Calculated properties

HSE06+D3 gives a sheet of AlCl3 in R-3 (2 layers) an avg. NN distance r_NN of 2.319 Å, a separation of the outermost nuclei along the surface normal of 8.669 Å and a mean layer spacing of 6.021 Å. r2SCAN gives the (100) face of Al2CuPtRu2 in Cmmm (8.3 Å film) an avg. NN distance r_NN of 2.555 Å, a film thickness (nucleus to nucleus) of 6.396 Å and a shortest interatomic distance of 2.525 Å. r2SCAN predicts that the (11-20) face of AlCu2PtSc4 in R-3m (6.9 Å film) has an avg. NN distance r_NN of 2.717 Å, a film thickness (nucleus to nucleus) of 5.103 Å and a shortest interatomic distance of 2.589 Å. r2SCAN gives the (010) face of HfNiP in Pnma (7.3 Å film) an avg. NN distance r_NN of 2.374 Å, a film thickness (nucleus to nucleus) of 5.671 Å and a shortest interatomic distance of 2.224 Å. HSE06 predicts that the (100) face of CaCu2GeS4 in I-42m (8.7 Å film) has an avg. NN distance r_NN of 2.291 Å, a film thickness (nucleus to nucleus) of 8.485 Å and a shortest interatomic distance of 2.205 Å. PBEsol gives a slab cut parallel to the (10-10) plane of CHfNbSn (about 8 Å thick, with Al for the outermost Sn) an avg. NN distance r_NN of 2.344 Å, a separation of the outermost nuclei along the surface normal of 7.165 Å and a minimum distance d_min from a substitution site to any atom in the rest of the slab of 2.843 Å. r2SCAN predicts that the (100) face of BaP4Pd2 in I4/mmm (6.8 Å film) has an avg. NN distance r_NN of 2.365 Å, a film thickness (nucleus to nucleus) of 6.486 Å and a shortest interatomic distance of 2.170 Å. r2SCAN predicts that the (11-20) face of CoCu5Ni2 in R3m (3.7 Å film) has an avg. NN distance r_NN of 2.380 Å, a film thickness (nucleus to nucleus) of 2.428 Å and a shortest interatomic distance of 2.167 Å.